IrNbS₄, isolated sheet by DFT (PBE) → calculated bandgap energy 0.16 eV
NbWS₄, isolated sheet by WC (remark: doubtful: it includes the strain energy of another functional's geometry) → enthalpy of formation -1.00 eV per atom
rutile ruthenium dioxide, (001)-plane biaxial strain: +2.4%, cell clamped out of plane by DFT (PBE) → near-Fermi-level density of states (DOS, window half-width ≈ 0.2 eV) 0.646 states/eV per atom
Mg₂HgSeTe₂ (space group I-4m2), (001) biaxial strain, ε = +1.2% by PET-MAD-S 1.6 (machine-learned potential) → E_strained − E_unstrained 0.982 meV atom⁻¹, average in-plane stress (tensile positive) 0.405 GPa
tetragonal lead titanate (space group P4mm) by DFT (PBE) (remark: doubtful: it relaxed to a cell whose proportions differ from the given one's by over 8%) → harmonic mean of the directional hole effective masses 0.561 m₀
PdPtCo₂O₄ (space group C2/m), (100)-plane biaxial strain: +3%, cell clamped out of plane by DFT (PBEsol) (remark: doubtful) → E_strained − E_unstrained 25.64 meV atom⁻¹
In₂GaAsSb₂ (space group Pmn2₁), +2.4% uniaxial deformation along [100] by DFT (r2SCAN) → average volume per atom 31.1 Å³/atom
cupric oxide (space group P4₂/mmc), at the lattice parameters of AgO by DFT (PBE) → lowest q = 0 optical phonon frequency ν_opt (minus sign if imaginary) 105.2 1/cm
Sn₃SiC₄ (space group P-43m) by DFT (LDA) → average volume per atom 14.0 Å³/atom
YPt3B (space group Pm-3m), on the lattice of YRh3B by DFT (PBEsol) → near-Fermi-level density of states (DOS, window half-width ≈ 0.2 eV) 0.564 states/eV per atom
Pt₃Pd₅ (space group Cmm2) by EAM (force field) → lowest q = 0 optical phonon frequency ν_opt (minus sign if imaginary) 80.57 1/cm
Sr₅Zr₃Si₈ (space group C2) by SevenNet-0 (machine-learned potential) → enthalpy of formation -0.46 eV per atom
GaAl₆PAs₆ (space group Imm2), +1.5% [010]/[100] shear strain by PET-OMat-S+D3(BJ) (machine-learned potential) → E_strained − E_unstrained 0.493 meV atom⁻¹, τ_shear 0.434 GPa
CaInAs (space group P-62m), at the lattice parameters of CaAgAs by DFT (PBE) (remark: doubtful) → electronic density of states at the Fermi level N(E_F) 0.481 states/eV per atom
manganese bismuth (space group P6₃/mmc), at 1.5 gigapascals by DFT (PBEsol) → (V − V_0)/V_0 -2.231 %
LaYO3 (space group P-3m1) by DFT (PBEsol) → enthalpy of formation -3.56 eV per atom
BiSbTe₃, isolated sheet by PBE+D3(BJ) → calculated bandgap energy 0.94 eV
Li₂PbSnS₅ (space group P3m1) by DFT (LDA) → calculated bandgap energy 0.00 eV
Bi5SbSe2Te7 (space group P3m1), +0.5% biaxial strain in the (0001) plane by rVV10 (remark: doubtful: the gap is so narrow that the bands may be crossed or inverted) → calculated direct band gap 0.062 eV
NbAl₅ (space group P6₃22) by PET-OMat-S (machine-learned potential) → Voigt–Reuss–Hill shear modulus 78.30 GPa, isotropic Young's modulus in the Voigt–Reuss–Hill (VRH) scheme 188.1 GPa, elastic tensor component C11 190.5 GPa, elastic tensor component C12 51.77 GPa, elastic tensor component C13 62.98 GPa, elastic tensor component C33 209.5 GPa
Al₃PAsSb (space group P3m1) by PBE0 → calculated direct band gap 2.055 eV
lithium sulfide (space group P6₃/mmc) by WC → calculated direct band gap 3.317 eV
SnCdSeTe (space group R3m) by DFT (LDA) → elastic-constant Debye temperature T_D 205.2 K
GeSi₃ (space group R3m) by GFN1-xTB (tight binding) → average volume per atom 22.5 Å³/atom